| Compound | Space group | Method | Modulus of rigidity [GPa] | Young's modulus E [GPa] | Transverse contraction ratio | ρ [g/cc] | Bulk modulus [GPa] | Ranganathan–Ostoja-Starzewski anisotropy index |
|---|---|---|---|---|---|---|---|---|
| C10H8B2N4F4 | C2/m | r2SCAN+rVV10 | 6.7 | 17.7 | 0.31 | 1.78 | 14.4 | 10 |